First-principles data

Within PBE, Ta3V8W [R3m] is found to have a volume of 14.9 Å³/atom. Within PBEsol, trigonal N6 Nb3 Ta2 Ti1 [P3m1] (-1.6% biaxial strain in the (0001) plane) is found to have a volume of 10.2 Å³/atom.